First-principles data

r2SCAN gives the (100) surface of BaAu2BiSb (P4/nmm) (4.9 Å film) (remark: doubtful) a work function Φ of 3.33 eV.
HSEsol predicts that a (101)-oriented W4Rh5Zn surface (P4/mmm) (8.2 Å film) has a work function Φ of 4.31 eV.
TM predicts that a (10-10) surface slab of MgLaPd2Ge2 (about 8 Å thick (on the ordered crystal's own axes), with Pt for the outermost Pd) has a work function Φ of 3.71 eV.
r2SCAN predicts that a (001)-oriented YZr2N3 surface (I4/mmm) (7.0 Å film) (remark: doubtful) has a work function Φ of 2.38 eV.
HSE06 predicts that a (110)-oriented ZrAuGa surface (Pnma) (3.4 Å film) has a work function Φ of 3.99 eV.
PBEsol+SOC predicts that a (110)-oriented L21 TiCo2Si surface (4.0 Å film) has a work function Φ of 4.19 eV.
MS-PBEl predicts that a (100)-oriented SrMg2Sn2 surface (P4/nmm) (9.5 Å film) has a work function Φ of 3.38 eV.
N12 predicts that S-site Bi (next to 3 Ti) in a sheet of ZrTi2Sn2S10 (1 in 30) (remark: doubtful) has a work function Φ of 5.29 eV.